Ni6AlSi [P4/mmm, no. 123] by r²SCAN -> total magnetic moment per atom 0.15 μB/atom
KBaPS4 [Pnma, no. 62] by r²SCAN -> total magnetic moment per atom 0.00 μB/atom
MgBeO2 [I-42d, no. 122] by r²SCAN -> total magnetic moment per atom 0.00 μB/atom
Rh2O3(II)-type In2O3 by r2SCAN+rVV10 -> total magnetic moment per atom 0.00 μB/atom